DFT results

According to WC, AgSSeTl [I212121] has a theoretical band gap of 0.0 eV.

In experiments on MgTe (phase not stated) at ambient pressure, the band gap is 3.49 eV. At the MN12-SX level, NaCl-type magnesium telluride (under 2 GPa) shows a theoretical band gap of 1.7 eV.

According to r²SCAN, Cu2EuSn2 [C2/m] has a theoretical band gap of 0.0 eV.

According to DFT-LDA, Ge2Si3Sn [I-4m2] (remark: doubtful: the gap is so narrow that the bands may be crossed or inverted) has a theoretical band gap of 0.1 eV.